Ge3Cl2Br4 in P-3m1, under biaxial strain of +1.2% in the (0001) plane by HSE06 → calculated Eg 3.1 eV
Pd7Ti2 in C2/m, using the Ti2Ni7 cell parameters by r2SCAN → electronic DOS in a window of about ±0.2 eV centered on the Fermi energy 0.650 states/eV per atom
Mo3ZrSe6Te2 in P3m1 by rev-vdW-DF2 → electronic DOS in a window of about ±0.4 eV centered on the Fermi energy 0.541 states/eV per atom
Pd5Co in Cmmm, at 7.5 GPa by TPSS → calculated Eg 0.0 eV
MoHfSnS6 in P3m1, at 4 GPa by rVV10 → electronic DOS in a window of about ±0.2 eV centered on the Fermi energy 0.224 states/eV per atom
1T-NbS2 in P-3m1 by optPBE-vdW → formation energy -1.2 eV/atom [measured: NbS2 (phase not stated): formation enthalpy -356 kJ/mol (298.15 K)]
ZnTiF6 in Fm-3m, at 4 GPa by HSE06 → volume per atom 14 Å3/atom
La3Pd4Ga4 in Immm, on the lattice of La3Pd4Si4 by optB88-vdW → calculated Eg 0.0 eV
AgCr2N in Pmmn by r2SCAN (remark: not the ground state) → calculated Eg 0.0 eV
GaPdMn2N in P4/mmm by rSCAN (remark: not the ground state; doubtful: it relaxed to a cell whose proportions differ from the given one's by over 8%) → calculated Eg 0.0 eV
Hf3NbC2Si2 in P-3m1, P-3m1 order with 0% unlike pairs by r2SCAN → volume per atom 15 Å3/atom
rhombohedral perovskite GaLaO3 by HSE06 → calculated Eg 5.5 eV [measured: GaLaO3 (orthorhombic perovskite, Pnma): band gap 4.4 eV]
Sn5Si4C3 in Pm by r2SCAN → density ρ 5.058 g/cm³, average nearest-neighbor distance ⟨dNN⟩ 2.075 angstrom, cell length a 6.822 angstrom, lattice parameter b 3.815 angstrom, unit cell dimension c 9.357 angstrom, conventional-cell β 90.74 deg
Hf6NO in P-3, under biaxial strain of +1% in the (0001) plane by HSE06 → electronic DOS in a window of about ±0.4 eV centered on the Fermi energy 0.361 states/eV per atom
Ca2MoSeO8 in I-4, +1.8% shear strain between [110] and [001] by PBEsol → E(ε) − E(0) 0.451 meV per atom, shear stress σs 0.642 GPa
ZnCoBa2O2S2 in P3m1 by PBEsol (remark: doubtful: the gap is so narrow that the bands may be inverted) → directionally averaged hole effective mass (harmonic mean) 1.030 m_e